DFT results

crystal & space group & case & theory & mean radial shift ⟨Δr⟩ of the defect's first neighbours (negative if inward) [Å] & largest displacement of a host atom [Å] \\
\hline
PtSTe & C2/m & neutral Pt-on-Te antisite, 36-atom cell & r²SCAN+rVV10 & -0.086 & 0.203 \\